compound, space group, system, theory, result
Au2HgSiS3Se, #8, -, HSE06, formation enthalpy -0.27 eV atom⁻¹
TaW3Mo4, Pmmm, +0.75% biaxial strain in the (100) plane, HISS, volume 15.9 Å³/atom